gas-phase reaction Zr(iBu)(OMe)3 → Zr(OMe)3 + iBu
functional: a collision-limit estimate on PBE0-D3(BJ)
remark: not checked against measurements
upper-limit estimate of log10(k∞ / s⁻¹) at T = 200 °C: -9.7
upper-limit estimate of log10(k∞ / s⁻¹) at T = 300 °C: -4.4
upper-limit estimate of log10(k∞ / s⁻¹) at T = 400 °C: -0.7

BH* → B* + H* on Ru(10-11)
functional: rev-vdW-DF2
remark: this method missed its lab check
activation barrier relative to the adsorbed reactant: 0.09 eV

wurtzite AlN with Gd on 8.33% of the cation sites, (0001) film at -1% biaxial strain, one quasi-random Al44Gd4N48 cell, uniform polarization reversal through the layered hexagonal structure
functional: r²SCAN+rVV10
remark: this method missed its lab check; real films switch at far lower fields
intrinsic Ec from the steepest slope of the path (forward): 40.4 MV/cm
intrinsic coercive field for backward switching, from the steepest slope of the energy path: 40.3 MV/cm

isolated neutral C–Nb atom pair, lowest electronic state found, positive if the Nb end is positive
functional: scalar-relativistic r²SCAN
dipole moment μ at an interatomic distance of 1.5 Å: 5.40 D

a-Ga-Zn-O (cation ratio Ga:Zn = 5:1), O atom (bonded to 2 Ga and 1 Zn at 1.85 to 1.99 Å), defect-free, quenched sample 1
functional: HSE06 on r²SCAN geometries
remark: such values missed their lab check; a learned potential made the glass
¹⁷O quadrupole coupling constant (C_Q): 3.24 MHz

gas-phase dissociative ionization e⁻ + Ir(hfac)(CO) → Ir(hfac)⁺ + CO + 2 e⁻, hfac: hexafluoroacetylacetonato
functional: B2GP-PLYP-D3(BJ)//ωB97X-D3(BJ)
remark: not checked against measurements
thermodynamic threshold energy at 0 K: 11.18 eV

CH3N(C)CH2CHNC* on Al/Co-terminated CoAl(110)
functional: rev-vdW-DF2
shortest C-Co distance (adsorbate C, surface Co): 1.86 Å
shortest C-Al distance (adsorbate C, surface Al): 2.21 Å
length of the longest C-N bond within the adsorbed species: 1.48 Å
carbon–carbon bond length in the adsorbate: 1.51 Å

aqueous Si(OH)2F-OSi(OH)3 + H3PO4 + H3O⁺ reaction (Si–O cleavage, SiO2 cluster model), 3 further explicit waters, etchant at 1 mol/L, its parts already together, associative path
functional: ωB97M-V/C-PCM//B3LYP-D4
remark: this method missed its lab check; the change with temperature is unreliable
log₁₀(k_TST/s⁻¹) per bond (80 °C, [preassociated etchant] = 1 M): 1.7
log₁₀(k_TST/s⁻¹) per bond (160 °C, [preassociated etchant] = 1 M): 1.6